W$_7$Mo$_{24}$Pt (space group Fm$\bar{3}$m, #225) (element: Pt) was studied in r2SCAN, initial state alone, where its mean initial-state Pt 4f7/2 core-level binding energy equals 71.77 eV and its maximum Pt 4f7/2 BE difference between sites (initial-state estimate) equals 0.00 eV.